Simulation summary

We ran revPBE on an atomically thin sheet of Ga2TeSe (remark: doubtful: it includes the strain energy of another functional's geometry) and found that its mixing energy relative to isostructural GaTe and GaSe sheets is 11.68 meV/atom.
When Pt2GeSi in P21/m, no. 11 is calculated with MACE-MPA-0 (machine-learned potential) (remark: without LO-TO splitting), the ω_max(Γ) is 352 cm-1.
We ran optB86b-vdW on a neutral H interstitial in Mo3B2 in P4/mbm (30-atom cell) and found that its electronic density of states near the Fermi level (within about 0.4 eV) is 0.522 states/eV per atom.
When P incorporated on the Te sublattice in Hg4Te3S in P-43m, no. 215 (1 of 12 replaced) is calculated with DFT-PBEsol, the calculated ε(lowest unoccupied) − ε(highest occupied) is 0.000 eV.
We ran GLLB-SC on a neutral O vacancy (site 2 of 10) in TaNbAs2O10 in Pm, no. 6 (28-atom simulation cell) and found that its calculated largest spacing between adjacent energy levels near the Fermi level is 3.782 eV and its calculated ε(lowest unoccupied) − ε(highest occupied) is 3.782 eV.
When Ta3CN2 in Cm, no. 8 is calculated with DFT-PBEsol, the enthalpy of formation is -1.01 eV/atom.
We ran optB88-vdW on the ruthenium metal (10-10) surface (t_film = 9.3 Å) and found that its surface energy γ is 3.22 J m⁻².
When In incorporated on the Sn sublattice in SnGeSe4 in P-3m1, no. 164 (1 of 4 replaced) is calculated with SevenNet-0 (machine-learned potential) (remark: doubtful: it includes the strain energy of another functional's geometry), the substitutional energy is 0.34 eV.
We ran WC on a neutral Al vacancy (site 2 of 2) in Ga2AlSb3 in Pm, no. 6 (24-site supercell, all Δμ = 0 relative to the elemental phases) (remark: doubtful: it includes the strain energy of another functional's geometry) and found that its energy of formation is 2.07 eV.
We ran DFT-PBE on the 1T-nickel ditelluride (10-10) surface (t_film = 6.7 Å) (remark: doubtful) and found that its electronic density of states near the Fermi level (within about 0.2 eV) is 0.519 states/eV per atom.
When palmierite-type Ba3Nb2O8 in R-3m is calculated with DFT-PBEsol, the enthalpy of formation is -2.97 eV/atom.
We ran DFT-PBE on Ag incorporated on the Mg sublattice (site 2 of 3) in Mg3Al2O6 in R3m, no. 160 (1 of 12 replaced) and found that its net spin magnetization integrated over the cell is 1 μ_B and its maximum spin magnetic moment on a single atom is 0.341 μ_B.
We ran DFT-PBEsol on Se substituting for Cl in YOCl in P4/nmm (under -1.5% of biaxial strain in the (001) plane, 1 in 8) and found that its net spin magnetization integrated over the cell is 1 μ_B and its maximum spin magnetic moment on a single atom is 0.410 μ_B.
We ran RPBE on the VNbO4 (100) surface in P-421m, no. 113 (t_film = 9.4 Å) and found that its net magnetic moment μ is 0.33 μB per atom.
When YTaCl8 in P2, no. 3 is calculated with HSE06@PBE, the calculated electronic band gap is 3.55 eV.
When Zn4SeO3 in Amm2 is calculated with SevenNet-l3i5 (machine-learned potential), the enthalpy of formation is -1.08 eV/atom.
When Pt incorporated on the Ni sublattice in NiCu2 in Fm-3m, no. 225 (1 of 8 replaced) is calculated with DFT (r2SCAN), the calculated ε(lowest unoccupied) − ε(highest occupied) is 0.000 eV.
We ran revPBE on neutral H at an interstitial site in trigonal elemental selenium (27-site supercell, all Δμ = 0 relative to the elemental phases) (remark: doubtful: it includes the strain energy of another functional's geometry) and found that its energy of formation is 1.07 eV.
When Sb incorporated on the Te sublattice in CdBeSeTe in P3m1, no. 156 (1 of 9 replaced) is calculated with WC (remark: doubtful), the net spin magnetization integrated over the cell is 0.218 μ_B and the maximum spin magnetic moment on a single atom is 0.058 μ_B.
We ran DFT-PBEsol on Ni6CuIn3Au2 in Pmm2, no. 25 (remark: doubtful: the cell and its end members may not have kept one structure) and found that its mixing energy relative to Ni6CuIn5 and Ni6CuAu5 in the Pmm2 structure is -4.344 meV/atom.
We ran SevenNet-0 (machine-learned potential) on CoCu5S8 in R-3m, no. 166 and found that its bulk modulus K is 105 GPa.
We ran PET-MAD-S 1.6+D3(BJ) (machine-learned potential) on Rb4PdPtC4 in C2/m and found that its Debye characteristic temperature from elastic data is 218.9 K.
We ran DFT-PBE on the (11-20) surface of Hg4ZnSe5 in R3m (6.5 Å film) and found that its average nearest-neighbor distance is 2.587 Å, its slab thickness between the outermost nuclei is 4.800 Å and its minimum atomic pair distance r_min is 2.422 Å.
When TaNb3AsP3 in Cm, no. 8 is calculated with DFT-PBE, the electronic density of states near the Fermi level (within about 0.4 eV) is 0.249 states/eV per atom.